Computed values

| compound | symmetry | method | lowest zone-centre optic mode frequency (negative when imaginary) [1/cm] |
|---|---|---|---|
| CuCo | Pmma | SevenNet-l3i5 (machine-learned potential) | 91.47 |
| Hf₂IrAl₅ | C2/m | GGA-PBEsol | -68.85 |
| IrNiSi | P4/nmm | PET-OMat-S (machine-learned potential) | 95.11 |
| Ge₅S₄Se | I4/m | PET-OMat-S (machine-learned potential) | -128.4 |